Relaxed structures from a DFT study of these cases:
- the reaction Al* + F* + CH3COOH(g) → Al(CH3COO)* + HF(g) at a top Al atom (originally bonded to 5 F) on α-AlF3(01-12) at its fivefold site
- the reaction Al(CH3COO)* + 2 F* → Al vacancy + AlF2(CH3COO)(g) at a top Al atom (originally bonded to 5 F) on α-AlF3(01-12) at its fivefold site
- the reaction Al* + 3 F* → Al vacancy + AlF3(g) at a top Al atom (originally bonded to 5 F) on α-AlF3(01-12) at its fivefold site
- the reaction Al* + 3 F* + CH3COOH(g) → Al vacancy + AlF2(CH3COO)(g) + HF(g) at a top Al atom (originally bonded to 5 F) on α-AlF3(01-12) at its fivefold site
- the vacancy left by removing a top Al atom (originally bonded to 5 F) and 3 F on α-AlF3(01-12) at its fivefold site
- the etch reaction AlF3(s) + CH3COOH(g) → AlF2(CH3COO)(g) + HF(g) of bulk AlF3 (R-3c)
- a top Al atom (originally bonded to 5 F) carrying 1 CH3COO (the surface has 1 F fewer) on α-AlF3(01-12) at its fivefold site

They can include metastable forms and reference structures, such as a clean host or a free molecule. Learned potentials proposed many of the starting structures, and made any amorphous part.

A slab (Al48C2F143H3O2), relaxed in r2SCAN+rVV10 with the first 56 atoms held:
198
Lattice="13.872 0 0 0.5614 13.8607 0 0 0 30" pbc="T T F"
F 6.68 0.451 6
F 13.616 0.451 6.001
F 3.353 3.916 6
F 10.285 3.914 6.001
F 6.958 7.379 6.001
F 13.898 7.383 6
F 3.633 10.847 6
F 10.57 10.849 6
F 1.965 0.369 7.363
F 8.901 0.369 7.363
F 3.991 1.794 7.396
F 10.927 1.794 7.397
F 5.574 3.834 7.363
F 12.509 3.834 7.362
F 0.663 5.26 7.395
F 7.6 5.259 7.396
F 2.246 7.3 7.363
F 9.181 7.299 7.362
F 4.272 8.725 7.396
F 11.207 8.725 7.395
F 5.854 10.765 7.363
F 12.791 10.765 7.363
F 0.944 12.19 7.396
F 7.88 12.19 7.396
Al 0.153 0.141 7.579
Al 7.089 0.141 7.579
Al 3.762 3.606 7.579
Al 10.697 3.606 7.58
Al 0.434 7.072 7.579
Al 7.37 7.071 7.579
Al 4.042 10.536 7.579
Al 10.978 10.537 7.579
Al 3.605 0.18 7.966
Al 10.541 0.18 7.967
Al 0.277 3.646 7.966
Al 7.214 3.645 7.967
Al 3.886 7.111 7.966
Al 10.822 7.111 7.965
Al 0.559 10.576 7.966
Al 7.494 10.576 7.966
F 6.93 1.913 8.076
F 13.866 1.913 8.076
F 2.002 3.298 8.083
F 8.938 3.297 8.086
F 3.603 5.378 8.076
F 10.539 5.378 8.075
F 5.611 6.763 8.085
F 12.546 6.763 8.082
F 7.211 8.843 8.075
F 14.147 8.843 8.077
F 2.283 10.227 8.084
F 9.219 10.228 8.083
F 3.883 12.308 8.076
F 10.819 12.308 8.077
F 5.891 13.693 8.084
F 12.827 13.693 8.084
F 4.147 3.341 9.423
F 0.817 6.801 9.421
F 7.746 6.809 9.426
F 4.42 10.271 9.425
F 11.356 10.266 9.418
F 1.1 13.724 9.415
F 8.024 13.737 9.426
F 11.057 3.361 9.458
F 3.294 0.605 9.616
F 10.224 0.596 9.614
F 6.916 4.066 9.622
F 13.84 4.084 9.606
F 3.572 7.535 9.616
F 10.508 7.518 9.617
F 7.178 10.999 9.615
F 14.116 10.997 9.615
F 5.454 0.601 10.887
F 12.397 0.585 10.862
F 0.686 2.009 10.854
F 7.603 2.018 10.895
F 2.141 4.071 10.85
F 9.07 4.065 10.939
F 4.277 5.485 10.892
F 11.214 5.476 10.944
F 5.734 7.534 10.877
F 12.676 7.523 10.866
F 0.945 8.941 10.884
F 7.879 8.951 10.888
F 2.408 10.99 10.878
F 9.341 10.998 10.877
F 4.554 12.415 10.887
F 11.493 12.402 10.868
Al 0.273 0.274 11.124
Al 7.21 0.279 11.144
Al 3.885 3.744 11.14
Al 0.551 7.2 11.134
Al 7.488 7.209 11.144
Al 4.16 10.675 11.139
Al 11.094 10.671 11.133
Al 10.824 3.732 11.222
Al 10.681 0.269 11.348
Al 0.427 3.739 11.321
Al 4.024 7.215 11.35
Al 0.693 10.671 11.348
Al 3.742 0.285 11.354
Al 7.356 3.749 11.367
Al 10.959 7.21 11.352
Al 7.63 10.68 11.353
F 3.489 2.048 11.616
F 10.433 2.015 11.618
F 5.594 3.426 11.614
F 12.567 3.388 11.593
F 7.093 5.515 11.617
F 14.052 5.5 11.618
F 2.27 6.889 11.612
F 9.202 6.896 11.62
F 3.772 8.977 11.617
F 10.704 8.979 11.594
F 12.812 10.349 11.61
F 5.875 10.355 11.615
F 7.375 12.441 11.616
F 14.323 12.435 11.612
F 2.55 13.816 11.612
F 9.485 13.804 11.61
F 6.898 0.741 12.882
F 13.835 0.75 12.854
F 3.565 4.206 12.889
F 7.166 7.677 12.88
F 14.112 7.655 12.877
F 3.849 11.143 12.877
F 10.786 11.131 12.873
F 0.912 3.47 13.024
F 10.558 4.122 12.961
F 4.117 0.02 13.081
F 7.7 3.48 13.092
F 4.411 6.944 13.073
F 11.369 7.015 13.062
F 1.082 10.386 13.066
F 8.015 10.413 13.075
F 11.641 13.815 13.056
F 12.74 4.169 14.15
F 11.244 2.087 14.333
F 2.102 0.628 14.447
F 9.057 0.628 14.406
F 4.199 2.155 14.438
F 7.861 5.625 14.434
F 2.39 7.583 14.392
F 9.318 7.615 14.415
F 4.543 9.082 14.417
F 6 11.04 14.422
F 12.943 11.038 14.411
F 1.224 12.53 14.36
F 8.141 12.547 14.431
Al 0.364 0.4 14.495
Al 7.314 0.426 14.53
Al 3.959 3.892 14.545
F 5.705 4.082 14.486
F 0.953 5.622 14.528
Al 0.65 7.371 14.526
Al 7.581 7.356 14.528
F 11.484 9.094 14.452
Al 4.26 10.819 14.524
Al 11.194 10.827 14.524
Al 11.024 3.838 14.711
Al 0.51 3.858 14.792
Al 3.874 0.398 14.927
Al 10.827 0.412 14.89
Al 7.525 3.862 14.935
Al 4.155 7.34 14.905
Al 11.081 7.34 14.895
Al 0.833 10.805 14.898
Al 7.764 10.799 14.919
F 10.77 5.589 15.008
F 5.673 0.111 15.096
F 12.637 0.067 15.106
F 0.226 2.071 15.063
F 9.295 3.543 15.084
F 3.83 5.543 15.132
F 5.948 7.036 15.107
F 12.905 7.038 15.112
F 0.528 9.008 15.144
F 7.442 9.003 15.136
F 2.632 10.492 15.093
F 9.564 10.501 15.099
F 4.131 12.46 15.139
F 11.074 12.464 15.133
F 7.19 2.057 15.155
F 2.298 3.604 15.154
O 11.664 3.664 16.426
F 3.582 0.806 16.514
F 10.545 0.805 16.482
O 13.849 4.175 16.5
F 7.224 4.283 16.518
F 3.83 7.749 16.486
F 10.821 7.712 16.501
F 7.471 11.208 16.504
F 0.559 11.25 16.477
C 12.711 3.978 17.052
C 12.612 4.159 18.524
H 12.165 5.141 18.703
H 11.933 3.416 18.938
H 13.589 4.121 18.995
